When an O vacancy near the interface of nitrided SiO2 on 4H-SiC(11-20) (4.6 Å into the amorphous SiO2 from interface 1, at a site bonded to 2 Si) is calculated with HISS (remark: one site in one model; a metastable level in HSE06; the same calculation in HSE06 missed its lab check), the trap energy ET − EV for the +2/+1 transition, with EV of 4H-SiC is 1.49 eV.